Computed values

## Fe2PtPd (space group P4/mmm)
DFT (PBEsol) results
lowest optical phonon frequency at Γ (imaginary shown as negative): 112.4 cm^-1

## Ga₂BiSbO₈ (space group Cmmm)
DFT (PBEsol) results
lowest optical phonon frequency at Γ (imaginary shown as negative): 94.25 cm^-1

## InAl₄As₂Sb₃ (space group Cm)
hybrid DFT (HSE06) results
lowest optical phonon frequency at Γ (imaginary shown as negative): 46.68 cm^-1

## ScLaInSn (space group F-43m)
DFT (r2SCAN) results
lowest optical phonon frequency at Γ (imaginary shown as negative): 108.6 cm^-1

## CsRb2KH4 (space group P4/mmm), -1.5% biaxial strain in the (001) plane
hybrid DFT (HSE06) results
lowest optical phonon frequency at Γ (imaginary shown as negative): 43.83 cm^-1

## RbZn₂BO₃Cl₂ (space group R32), pressure: 1.5 GPa
DFT (PBEsol) results
lowest optical phonon frequency at Γ (imaginary shown as negative): 34.11 cm^-1
average high-frequency dielectric constant: 2.611
directionally averaged long-wavelength refractive index: 1.616
Δn (ne − no): -0.016

## Hf2AlC MAX phase (space group P63/mmc)
DFT (PBEsol) results
lowest optical phonon frequency at Γ (imaginary shown as negative): 53.02 cm^-1

## LaAlF₆ (space group Fm-3m)
r²SCAN+D3(BJ) results
lowest optical phonon frequency at Γ (imaginary shown as negative): -36.63 cm^-1
average high-frequency dielectric constant: 1.906
directionally averaged long-wavelength refractive index: 1.381
Δn (ne − no): 0.000

## ScTa₃Zr₂ (space group P-62m)
DFT (r2SCAN) results
lowest optical phonon frequency at Γ (imaginary shown as negative): -26.91 cm^-1

## Ti₂CuGe (space group P4/mmm)
optPBE-vdW results
lowest optical phonon frequency at Γ (imaginary shown as negative): 114.9 cm^-1

## Hf₂CrPd (space group Fm-3m)
DFT (PBEsol) results
lowest optical phonon frequency at Γ (imaginary shown as negative): 147.8 cm^-1

## Zr4CdGa (space group I422), +2% uniaxial strain along [110]
DFT (r2SCAN) results
lowest optical phonon frequency at Γ (imaginary shown as negative): 92.10 cm^-1

## CeTaSbO (space group P4/nmm)
DFT (PBEsol) results
lowest optical phonon frequency at Γ (imaginary shown as negative): 77.13 cm^-1

## Cd3MgSe3Te (space group P3m1)
DFT (r2SCAN) results
lowest optical phonon frequency at Γ (imaginary shown as negative): 27.66 cm^-1
direction-averaged lattice contribution to the thermal conductivity at room temperature: 5.651 W m⁻¹ K⁻¹
300 K lattice thermal conductivity (LTC) transverse to the c axis: 6.090 W m⁻¹ K⁻¹
lattice thermal conductivity parallel to c (300 K): 4.772 W m⁻¹ K⁻¹
orientation-averaged phonon thermal conductivity at room temperature for isotopically pure material: 5.778 W m⁻¹ K⁻¹

## CsLi2F3 (space group Immm)
PET-MAD-S 1.6 (machine-learned potential) results
lowest optical phonon frequency at Γ (imaginary shown as negative): 103.9 cm^-1

## KBiZr₂O₆ (space group P4mm)
hybrid DFT (HSE06) results
lowest optical phonon frequency at Γ (imaginary shown as negative): -25.80 cm^-1